Calculated properties

- reaction Rh(cod)(Cp)* → Rh(cyclo[CCH2CH2CHCHCH2CH2CH])(Cp)* + H* on Rh(211) precovered with 11.2 H per nm², 1.78 nm² cell, cod: 1,5-cyclooctadiene: harmonic transition-state theory on r²SCAN+rVV10//rev-vdW-DF2 (remark: the same calculation in rev-vdW-DF2 missed its lab check on clean surfaces' barriers; the barrier may be too high, as the path starts above the reactants' lowest state; the slab's lower magnetic state isn't used; may be too fast, as any rise to the separated fragments isn't counted) log10 of the unblocked reaction probability per gas-surface encounter at 300 °C (no blocking by the layer) 0.0
- reaction IrCp(CO)2* → Ir(cyclo[CCHCHCHCH])(CO)2* + H* on Ir(111) precovered with 5.0 O per nm², surface cell area 1.61 nm²: harmonic transition-state theory on optB88-vdW//rev-vdW-DF2 (remark: the same calculation in rev-vdW-DF2 missed its lab check on clean surfaces' barriers; may be too fast, as any rise to the separated fragments isn't counted) log10 of the unblocked reaction probability per gas-surface encounter at 300 °C (no blocking by the layer) 0.0
- the reaction Mo((CH3)3CN)2Cl2* → Mo((CH3)3CN)Cl2* + (CH3)3CN* on Mo(110) precovered with 5.7 CH3 per nm², 1.75 nm² cell: harmonic transition-state theory on RPBE//rev-vdW-DF2 (remark: the barrier may be too high, as the path starts above the reactants' lowest state; may be too fast, as any rise to the separated fragments isn't counted) log10 of the unblocked reaction probability per gas-surface encounter at 300 °C (no blocking by the layer) -36.4